At the r²SCAN level, a Si dangling bond (backed by three C) with added O near the interface of nitrided SiO2 on the polar faces of 4H-SiC (0.7 Å into the 4H-SiC from interface 1, the Si face, (0001), of 4H-SiC against nitrided SiO2) (remark: one site in one model; the site was built around H, so may be tight; a lower structure may be missing; not checked against measurements) shows an E$_{bind}$ of O (isolated-atom reference, positive = stable against loss of the atom), same charge 0 with and without the atom of 5.08 eV.
According to r²SCAN+rVV10, the band of the rock of SiH2 bonded to two O (mixed with the bend of OH bonded to Ga and Si; one mode per cell) at the reacting site after the step O-SiH2(NHtBu)* + H2O → O-SiH2(OH)* + tBuNH2 (earlier: SiH2(NHtBu)2 binds at O-H and loses NHtBu as tBuNH2) on amorphous InGaZnO$_{4}$ surface with 6.9 OH groups per nm² (1.2 nm² cell) (remark: such values missed their lab check in r2SCAN+rVV10; one small patch, and a learned potential made the glass; the product may have lower forms) has a harmonic vibrational frequency of 672 cm^-1.
At the rev-vdW-DF2 level, the reaction Mo(C6H6)2* + O* → Mo(cyclo[CCHCHCHCHCH])(C6H6)* + OH* on Mo(111) shows a transition-state C–H bond length for the bond being broken of 1.42 Å, a hydrogen-oxygen distance in the activated complex (bond being formed) of 1.22 Å, a ν$_{imag}$ of the transition state (magnitude, slab frozen) of 1297 cm^-1, a q$_{Bader}$(ads) at the TS of -1.49 e and a ZPE correction to the forward barrier of -0.14 eV.
At the HSE06 on r²SCAN geometries level, a Zn atom (neighbours O at 1.88, 1.93 and 2.03 Å; H at 1.66 Å; nearest metal Zn at 2.66 Å; 1.66 Å from the defect) at interstitial H (charge -1; as H on metal; nearest metals Zn at 1.7 Å, Zn at 1.8 Å, Zn at 1.9 Å, Ga at 3.5 Å and In at 3.5 Å) in amorphous In-Ga-Zn oxide (In:Ga:Zn = 2:1:3) (remark: such values missed their lab check; a learned potential made the glass; usually not the lowest form at this charge; includes a lasting rearrangement of the glass) shows a C_Q (e²qQ/h) of ⁶⁷Zn of -18.4 MHz and an electric field gradient asymmetry parameter of 0.41.
At the rev-vdW-DF2//r²SCAN+rVV10 level, the reaction Al* + 3 F* + 2 H2O(g) → AlF(OH)2(g) + 2 HF(g) at the added Al atom (originally bonded to 5 F) on α-AlF3(01-12) with one added AlF3 unit (1.92 nm² cell) (remark: r2SCAN+rVV10 missed its lab check on which materials etch) shows a net reaction energy per atom removed of 3.76 eV.
According to rev-vdW-DF2, dmap adsorbed on Al/Ni-terminated NiAl(110) precovered with 2.4 dmap per nm² (1.64 nm² cell, dmap: 1-dimethylamino-2-propoxide) (remark: the layer rearranges into a higher form than its reference, and a lower one may exist; the layer has a lower arrangement that the search missed) has a d(O_ads–Al_surf), shortest of 1.80 Å, a longest C-C bond length in the adsorbate of 1.56 Å, a d(C–O) in the adsorbate of 1.42 Å and a longest intra-adsorbate C-N bond length of 1.47 Å.
At the RPBE//rev-vdW-DF2 level, the dissociation of adsorbed SiCl$_{2}$F into adsorbed SiCl$_{2}$ and F on Si/Ti-terminated C54 TiSi$_{2}$(131) (a < b < c setting) (remark: no saddle, as the path falls straight to the products; further bonds break past the saddle) shows an energy barrier of the proposed pathway from the adsorbed reactant of 0.12 eV.
At the DD-RSH-CAM level, Ar in an interstitial position in tetragonal barium titanium oxide (remark: the perfect host is probably unstable at 0 K; this charge state isn't settled) shows a d$_{NN}$(Ar–O) at q = +3 of 2.37 Å, a d$_{NN}$(Ar–O) at q = +2 of 2.32 Å and a d$_{NN}$(Ar–O) at q = 0 of 2.44 Å.